DFT results

When a Cu monomer on a pseudomorphic Zn monolayer supported on Cu(100) is calculated with r²SCAN+rVV10 (remark: the added element's arrangement is assumed), the energy change on exchange with a surface atom is -0.243 eV.